DFT results

compound  case  theory  remark  Si 2p CLS vs. the same atom with the defect absent [eV]
HfO2/Si(001) interface  Si atom (bonded to 1 O at 1.68 Å and 2 Si at 2.41 Å; 2.2 Å from the defect's centre; 0.2 Å into the Si from the interface) at an O vacancy with added 2 H (charge +2; 1.4 Å into the amorphous HfO2 from the interface) in a stack  HSE06 ΔSCF  atoms' shifts narrowly missed their lab check; one small model of the interface; the passivant doesn't stay bonded at the defect; the frozen core made Si's shifts 12% too large in test molecules  -0.48